## model Cu native oxide (Cu₂O(100), [μ-OH] = 5.6 nm⁻²) vs. a-SiO₂ ([OH] = 4.1 nm⁻²), initial uptake of MoCl5 after the inhibitor aniline (100 Pa; a layer with a one-molecule gap in each cell wherever it stays), p_precursor = 10 Pa
transition-state theory on optB88-vdW//r²SCAN+rVV10 (no better than guessing on published processes) results
remark: r2SCAN+rVV10 missed its lab check on sticking probabilities; first steps on ideal surfaces, not a film's selectivity; one patch of a glass that a learned potential made; the slab has a lower form; this approach missed its lab check on selectivity; uptake on SiO2 may be too low; uptake on oxidised Cu is rough
log10 of the uptake rate on oxidised Cu over that on SiO2 (250 °C): -0.3
log10 of the uptake rate on oxidised Cu over that on SiO2 (550 °C): -0.7

## β-Si₃N₄ [P6₃/m], phosphorus atom occupying a nitrogen lattice site (PN), N(6h) site, charge state 0, P displaced off-site on relaxation, isotropic average
HSE06 (partly with r²SCAN force constants) + T-matrix and Boltzmann transport results
remark: the same calculation in r2SCAN missed its lab check; may not be converged in the phonon mesh; this method makes the pure crystal's conductivity far too high; a defect's relative effect may be much too large
threshold defect concentration (lowering the lattice thermal conductivity at 300 K by 10%): 6.8e+18 cm⁻³
threshold defect concentration (lowering the lattice thermal conductivity at 300 K by 50%): 1e+20 cm⁻³

## short-circuited metal-insulator-metal stack (metal: Pt(111), insulator: wurtzite Al₀.₆₇Sc₀.₃₃N(0001)), 8 cation planes thick, ordered alloy with zigzag chains of the rarer cation, fcc Pt strained to fit the film, single domain, with 1 N added for each outermost cation at its top interface, polarized away from the top interface
LDA on r²SCAN+rVV10 geometries results
remark: not checked against measurements; an interface reacted
shift of the top interface's electron barrier from the stoichiometric interface's: 0.33 eV

## one additional Al atom in a densified amorphous SiO₂ network, charge state +3, averaged over the lowest-energy site in each cell
r2SCAN results
remark: this method missed its lab check; the glass is a bond-switching model
distance from Al to its nearest atom: 1.76 Å

## amorphous TiO₂ with 4.1 OH/nm², reaction O-H* + HfCl4 → O-HfCl3* + HCl at a full inhibitor layer of butylphosphonic acid (bound by BuPO3H2 + OH* → PC4H10O3* + H2O; 3.4 per nm²), less one molecule per cell,, 1.46 nm² periodic slab, gas held at 10 Pa
transition-state theory on ωB97M-V//r²SCAN+rVV10 results
remark: not checked against measurements; from a constrained structure, not a true saddle; one patch of a glass that a learned potential made; the products lie above the transition state; the reference layer relaxed to a lower form; with estimated vibrations
log10 of the rate constant of the reaction from the adsorbed state in s⁻¹ (250 °C): -7.2

## interstitial N at the coincidence interface of Si-terminated CoSi2(111) with β-Si3N4(0001), one impurity atom per 0.49 nm², near-coincidence match of 4:1 surface cells, in-plane rotation 0°, misfit accommodated by straining Si₃N₄ -1.2% and -1.2%
PBEsol results
remark: the same calculation in r2SCAN missed its lab check; an idealized interface, with no sites tried inside the Si3N4; the fracture surfaces are metastable; includes a transfer of charge that parted faces wouldn't have
Rice-Wang change in the work of separation per solute atom (negative if embrittling) (solute on the Si3N4 fracture surface): 0.77 eV

## bare (0001) surface of α-Al₂O₃, surface Al atom (bonded to 3 O, and to F of the adsorbate; 0.2 Å above the adsorbate-free surface's top heavy atom) beside intact adsorbed octafluorocyclobutane, adsorbed at a surface density of 0.73 × 10¹⁴ per cm²
r²SCAN+rVV10 results
shortest bond length Al-O: 1.69 Å
longest bond length Al-O: 1.70 Å
bond length Al-F (to the adsorbate): 2.06 Å

## gaseous TiCl2(OAc), name: (acetato)dichlorotitanium
ωB97M-V//ωB97X-D3(BJ) results
remark: not checked against measurements
adiabatic ionization energy: 8.12 eV